First-principles data

r²SCAN gives the (110) surface of FePt4 (I4/m) (8.7 Å film) a total magnetic moment per atom of 1.01 μB/atom.
r²SCAN gives Cu3Ni (11-20) (R-3m, No. 166) (slab thickness = 5.0 Å) a total magnetic moment per atom of 0.14 μB/atom.
HSE06 gives a thin (100)-oriented layer of SnRu2Mg2 (thickness ≈ 10 Å, indices referred to the ordered cell, Cd substituted for the outermost Mg) (remark: doubtful: the cells may be in different spin or electronic states, so their differences needn't come from the stated change) a total magnetic moment per atom of 0.16 μB/atom.
r2SCAN+rVV10 gives FeTlBr3 (001) (Pnma, No. 62) (slab thickness = 22.6 Å) a total magnetic moment per atom of 0.80 μB/atom.
rev-vdW-DF2 gives copper molybdate (Cmcm, No. 63) a total magnetic moment per atom of 0.17 μB/atom.
r²SCAN gives BiIr2O6 (P-31m, No. 162) (remark: not the ground state) a total magnetic moment per atom of 0.26 μB/atom.
PBEsol+SOC predicts that fcc cobalt has a total magnetic moment per atom of 1.58 μB/atom. In the lab, it shows a saturation moment per atom of 1.7 μB (close-packed cubic).
PBEsol+SOC predicts that Mn4UP2 (100) (P42/mnm, No. 136) (slab thickness = 3.5 Å) (remark: doubtful) has a total magnetic moment per atom of 0.74 μB/atom.
HSE06 gives CoLaSrH6 (110) (F-43m, No. 216) (slab thickness = 5.1 Å) a total magnetic moment per atom of 0.22 μB/atom.
HSE06 predicts that NiCoRu2 (11-20) (R-3m, No. 166) (slab thickness = 5.2 Å) has a total magnetic moment per atom of 1.56 μB/atom.
r²SCAN predicts that Ni4Pd2Pt (11-20) (R3m, No. 160) (slab thickness = 6.6 Å) has a total magnetic moment per atom of 0.67 μB/atom.
HSE06 gives TaVO4 (010) (P21/c, No. 14) (slab thickness = 4.7 Å) a total magnetic moment per atom of 0.33 μB/atom.